Calculated properties

r2SCAN meta-GGA gives the (110) surface of Gd2Si2O7 (gadolinium pyrosilicate) (space group C2/m, monoclinic) a surface energy γ of 1.06 J m⁻².
HSE06 hybrid DFT gives SrPbNdCoTi2O9 (space group P3c1, trigonal) (remark: 4f levels left out) a theoretical energy gap of 3.64 eV.
r2SCAN meta-GGA gives VW2B6 (space group R-3m, rhombohedral) a bulk modulus of 322 GPa.
r²SCAN+rVV10 gives CuAu-ordered InAlAs2(100) surface a surface energy γ of 0.83 J m⁻².
r²SCAN+rVV10 predicts that ZnInGeAs3 (space group C2221, orthorhombic) has a ΔH_f of -0.24 eV atom⁻¹.
r2SCAN meta-GGA predicts that HfZr5N8 (space group Cm, monoclinic) has a shear modulus of elasticity of 126 GPa and a Young's modulus E of 322 GPa.
r²SCAN+rVV10 predicts that Pb4MgSeS4 (space group C2/m) has a static relative permittivity of 76.0.
r2SCAN meta-GGA predicts that Ca4Ta3NbN8 (space group P63/mmc, hexagonal) has an average volume per atom of 12.0 A^3/atom.
r²SCAN+rVV10, from the optical spectrum predicts that K6InP2 (space group I4/mcm) has a Drude plasma frequency of 2.01 eV.
r²SCAN+rVV10 gives CdIn2SnP4 (space group I-42m, tetragonal) a shear modulus of elasticity of 32 GPa and a Young's modulus E of 84 GPa.
r2SCAN meta-GGA predicts that Ba7HfTi6O21 (space group R3, rhombohedral) has a magnetic moment of 0.00 μB/atom.
r²SCAN+rVV10 predicts that SiP4SeCl2(001) surface (space group P21/c, monoclinic) has a surface energy γ of 0.09 J m⁻².
r²SCAN+rVV10 predicts that H2Se4O9 (space group P-1, triclinic) has a magnetic moment of 0.00 μB/atom.
r2SCAN meta-GGA gives ScZrN2 (space group P4/mmm) a shear modulus of elasticity of 173 GPa and a Young's modulus E of 418 GPa.
r²SCAN+rVV10 gives TlHg3Cd3SnSb3Se12(11-20) surface (space group R3, rhombohedral) (remark: may be polar) a surface energy γ of 0.52 J m⁻².
DFT (PBEsol) gives Co2NiGaGe2 (space group Cmmm) a magnetic moment of 0.00 μB/atom.
DFT (PBEsol) gives Nb2N (diniobium nitride) (space group I41/amd, tetragonal) a ΔH_f of -0.97 eV atom⁻¹. Experimentally, Nb2N (Co2N type) has a formation enthalpy of -59.4 kcal/mol, or -0.859 eV/atom (298 K).
r2SCAN meta-GGA gives Cs3NaAl4O8 (space group P-1) a ρ_calc of 3.85 g/cm3, an energy above the convex hull of competing phases of 85 meV atom⁻¹ and an atomization energy per atom of 5.21 eV atom⁻¹.
r²SCAN+rVV10 gives ZnAl2GeSb4 (space group I-4, tetragonal) a bulk modulus of 56 GPa.
r2SCAN meta-GGA gives Li2Rh3Si5(121) surface (space group Ibam, orthorhombic) a work function Φ of 4.13 eV.
r²SCAN+U gives CaCo5O10 (space group C2/c) an average volume per atom of 11.7 A^3/atom.
r2SCAN meta-GGA predicts that Ca2Pd6B (space group Fm-3m, cubic) has a shear modulus of elasticity of 48 GPa and a Young's modulus E of 128 GPa.
r2SCAN meta-GGA gives the (110) surface of TiOsIrAl (space group F-43m) a work function Φ of 4.70 eV.
r²SCAN+rVV10 gives SnGe4Te5 (space group R3m, rhombohedral) (temperature: 300) a largest eigenvalue of κ_lat (r2SCAN, phonon BTE, T = 300 K) of 2.53 W/mK, a mean κ_lat at 300 K with no phonon–isotope scattering (r2SCAN phonon BTE) of 2.17 W/mK, a four-phonon scattering fraction for heat-carrying modes at 300 K from the Boltzmann transport equation with r2SCAN of 15.4 %, a thermal-conductivity-weighted median phonon mean free path at 300 K from r2SCAN BTE calculations of 8.4 nm, a phononic thermal conductivity κ_ph parallel to the crystallographic a axis at 300 K from the BTE at the r2SCAN level of 2.53 W/mK and a lattice thermal cond. κ_latt ∥ b (T = 300 K, r2SCAN, Boltzmann eq.) of 2.53 W/mK.
HSE06+D3 gives HfSe2S (space group P21/m, monoclinic) a theoretical direct band gap of 1.08 eV, a ρ_calc of 7.25 g/cm3 and an energy above the convex hull of competing phases of -24 meV atom⁻¹.
r²SCAN, for one domain at 0 K predicts that Ca2GaAlO5 (space group Ima2, orthorhombic) has an absolute value of the piezoelectric charge constant d_33 along the c axis of 2.9 pC/N.
HSE06 hybrid DFT predicts that LiAlGe6 (space group P-1, triclinic) has a theoretical direct band gap of 0.85 eV.
r2SCAN meta-GGA gives ThMnB4(110) surface (space group Pbam, orthorhombic) a work function Φ of 3.27 eV.
HSE06 hybrid DFT gives CsNdS2 (space group P63/mmc, hexagonal) (remark: 4f levels left out) a theoretical direct band gap of 3.50 eV and a theoretical band-gap energy (incl. SOC) of 3.02 eV.
r2SCAN meta-GGA gives WNiB2 (space group Pmma, orthorhombic) an average volume per atom of 9.3 A^3/atom.
r2SCAN meta-GGA predicts that the (01-13) surface of MgCdInAsSe2 (space group P3m1) has a surface energy γ of 0.53 J m⁻².
r²SCAN with the gap of HSE06, with independent particles predicts that AgNbO3 (silver niobate) (space group R3c, rhombohedral) has a maximum refractive index over all polarization directions at a wavelength of 633 nm of 2.48.